Calculated properties

* rock-salt YAs (space group Fm-3m): r²SCAN DOS near EF (about ±0.2 eV) 0.077 states/eV per atom
* MnFeCo2Ni4 (space group Pmm2), +4.5% shear strain between [010] and [001]: vdW-DF-cx DOS near EF (about ±0.2 eV) 1.023 states/eV per atom, near-EF spin polarization -6.66 %, largest atomic spin magnetic moment 2.970 Bohr magnetons